Calculations on a two-dimensional crystal of Sc2Se2Te (+2.4% biaxial strain in its plane) with MACE-MPA-0+D3(BJ) (machine-learned potential) yield a wavenumber of the lowest-lying optical phonon at the Brillouin zone centre (negative if imaginary) of 56.65 1/cm.
With PET-OMat-S (machine-learned potential), we obtain for SnGe3Se4 in Cmmm a wavenumber of the lowest-lying optical phonon at the Brillouin zone centre (negative if imaginary) of -110.0 1/cm.
With PET-MAD-S 1.6 (machine-learned potential), we obtain for AlB2-type yttrium diboride in P6/mmm, #191 (-3% uniaxial strain along [11-20], other dimensions held) a wavenumber of the lowest-lying optical phonon at the Brillouin zone centre (negative if imaginary) of 325.7 1/cm.
Calculations on LiInPtSn in F-43m with DFT-PBEsol yield a wavenumber of the lowest-lying optical phonon at the Brillouin zone centre (negative if imaginary) of 93.44 1/cm.
Calculations on ReW3 in Immm, #71 with MACE-MPA-0 (machine-learned potential) yield a wavenumber of the lowest-lying optical phonon at the Brillouin zone centre (negative if imaginary) of 99.58 1/cm.
Calculations on In6N8SiZn in Pm, #6 with GFN1-xTB (tight binding) yield a wavenumber of the lowest-lying optical phonon at the Brillouin zone centre (negative if imaginary) of 46.45 1/cm.
With MACE-MPA-0 (machine-learned potential), we obtain for O4SnZn3 in Cm, #8 a wavenumber of the lowest-lying optical phonon at the Brillouin zone centre (negative if imaginary) of 44.30 1/cm.
With SevenNet-l3i5 (machine-learned potential), we obtain for FeMnO6Sb2 in R3, #146 a wavenumber of the lowest-lying optical phonon at the Brillouin zone centre (negative if imaginary) of -225.1 1/cm.
With PBE+D3, we obtain for GeSbSn2 in Cm, #8 a wavenumber of the lowest-lying optical phonon at the Brillouin zone centre (negative if imaginary) of 29.91 1/cm.
Calculations on chalcopyrite magnesium silicon nitride in I-42d, #122 with DFT (r2SCAN) yield a wavenumber of the lowest-lying optical phonon at the Brillouin zone centre (negative if imaginary) of 304.5 1/cm.
With SevenNet-l3i5 (machine-learned potential), we obtain for wurtzite InN in P63mc a wavenumber of the lowest-lying optical phonon at the Brillouin zone centre (negative if imaginary) of 85.50 1/cm.
With PET-OMAD-S (machine-learned potential), we obtain for Li2VNbO6 in R-3 (on the lattice of Li2TaNbO6) (remark: doubtful: a control may not isolate what it is meant to, or may not be quite as described) a wavenumber of the lowest-lying optical phonon at the Brillouin zone centre (negative if imaginary) of -319.8 1/cm.
With PET-OMat-S (machine-learned potential), we obtain for CuTi3 in Pm-3n, #223 a wavenumber of the lowest-lying optical phonon at the Brillouin zone centre (negative if imaginary) of 137.2 1/cm.
With GFN1-xTB (tight binding), we obtain for Mo3NbS6Se2 in Pm, #6 (remark: doubtful: it relaxed to a cell whose proportions differ from the given one's by over 8%) a wavenumber of the lowest-lying optical phonon at the Brillouin zone centre (negative if imaginary) of 13.95 1/cm.
With PET-OMat-S (machine-learned potential), we obtain for Ag3Al2Cu3 in R-3m, #166 a wavenumber of the lowest-lying optical phonon at the Brillouin zone centre (negative if imaginary) of 43.74 1/cm.
With rigid-ion Morse (force field), we obtain for rutile tin(IV) oxide in P4_2/mnm, #136 (+2% uniaxial strain along [001], other dimensions held) a wavenumber of the lowest-lying optical phonon at the Brillouin zone centre (negative if imaginary) of 168.8 1/cm.
Calculations on C2HfSi in R3m, #160 with DFT-PBEsol yield a wavenumber of the lowest-lying optical phonon at the Brillouin zone centre (negative if imaginary) of 125.4 1/cm.
Calculations on O9Pb3SnTi2 in P4/mmm, #123 with MACE-MPA-0 (machine-learned potential) yield a wavenumber of the lowest-lying optical phonon at the Brillouin zone centre (negative if imaginary) of -180.5 1/cm.
Calculations on L12 MgAg3 in Pm-3m (+1.5% biaxial strain in the (001) plane, other dimensions held) with EAM (force field) yield a wavenumber of the lowest-lying optical phonon at the Brillouin zone centre (negative if imaginary) of 93.11 1/cm.
With DFT-PBEsol, we obtain for Li3Zn in I4/mmm a wavenumber of the lowest-lying optical phonon at the Brillouin zone centre (negative if imaginary) of 171.1 1/cm.
Calculations on γ-titanium monoaluminide in P4/mmm, #123 (-2% uniaxial strain along [100]) with DFT-PBE yield a wavenumber of the lowest-lying optical phonon at the Brillouin zone centre (negative if imaginary) of 260.2 1/cm.
Calculations on AlAuSeTe in Pmm2, #25 with PBE+D3(BJ) yield a wavenumber of the lowest-lying optical phonon at the Brillouin zone centre (negative if imaginary) of -90.53 1/cm.
Calculations on FeSTe in Pmn2_1, #31 (+2.25% shear strain between [001] and [100]) with DFT-PBEsol yield a wavenumber of the lowest-lying optical phonon at the Brillouin zone centre (negative if imaginary) of 126.8 1/cm.
Calculations on ordered Ga0.5Al0.5P0.5Sb0.5 in R3m, #160 with PET-OMAD-S+D3(BJ) (machine-learned potential) yield a wavenumber of the lowest-lying optical phonon at the Brillouin zone centre (negative if imaginary) of 64.24 1/cm.
Calculations on 1T-TaSe2 in P-3m1 (-1.5% biaxial strain in the (0001) plane) with DFT (LDA) yield a wavenumber of the lowest-lying optical phonon at the Brillouin zone centre (negative if imaginary) of 159.7 1/cm.
Calculations on a two-dimensional crystal of Bi2GeTe4 (-0.8% biaxial strain in its plane) with DFT-PBEsol yield a wavenumber of the lowest-lying optical phonon at the Brillouin zone centre (negative if imaginary) of 31.72 1/cm.
With SevenNet-0+D3(BJ) (machine-learned potential), we obtain for ordered Zr0.5Ti0.5SSe in P3m1, #156 a wavenumber of the lowest-lying optical phonon at the Brillouin zone centre (negative if imaginary) of 27.02 1/cm.
Calculations on trigonal tellurium in P3_121, #152 (+1.5% biaxial strain in the (10-10) plane) with DFT-PBEsol yield a wavenumber of the lowest-lying optical phonon at the Brillouin zone centre (negative if imaginary) of 76.25 1/cm.
With DFT (r2SCAN), we obtain for GaSnSr in P6_3/mmc, #194 a wavenumber of the lowest-lying optical phonon at the Brillouin zone centre (negative if imaginary) of 36.21 1/cm.
Calculations on D019 Ti3Ga in P63/mmc (+1.5% biaxial strain in the (0001) plane) with PET-OMat-S (machine-learned potential) yield a wavenumber of the lowest-lying optical phonon at the Brillouin zone centre (negative if imaginary) of 127.8 1/cm.
Calculations on zirconium(IV) silicate in Cmmm, #65 with DFT (r2SCAN) yield a wavenumber of the lowest-lying optical phonon at the Brillouin zone centre (negative if imaginary) of 142.7 1/cm.
Calculations on a two-dimensional crystal of stannic selenide (+6% biaxial strain in its plane) with DFT-PBEsol yield a wavenumber of the lowest-lying optical phonon at the Brillouin zone centre (negative if imaginary) of 107.5 1/cm.